Computed values

HSE06 run on HfZrW₄ in F4̄3m finished: computed bandgap energy = 0.00 eV
PET-OMat-S (machine-learned potential) run on YTi2Al4 in I4/mmm finished: formation energy per atom = -0.44 eV atom⁻¹
r2SCAN run on Ni3Si4 in C2/m, (010) surface, 9.0 Å film finished: work function Φ = 4.97 eV
v2-sregTM run on niobium monosulfide in P6̄m2 finished: electronic DOS in a window of about ±0.4 eV centered on the Fermi energy = 0.622 states/eV per atom
HISS run on barite-type TlO₄Cl, (100) facet, t_film = 9.3 Å finished: computed minimum vertical band gap = 6.986 eV
r2SCAN+D3(BJ) run on Hf2VTe6 in C2/m, sheet, 1 layer finished: average nearest-neighbor distance = 2.817 Å, thickness between the outermost atoms = 3.587 Å, unit-cell edge length a = 3.841 Å, length of lattice vector b = 20.11 Å
r2SCAN+D3(BJ) run on Ca₄S₃OCl₄ in C2 (remark: doubtful) finished: directional harmonic mean hole mass ⟨1/m_h*⟩⁻¹ = 2.167 m_0
r2SCAN run on CuBiS₂ in R3̄m, (112̄0) facet, t_film = 4.2 Å finished: surface formation energy = 0.17 J m-2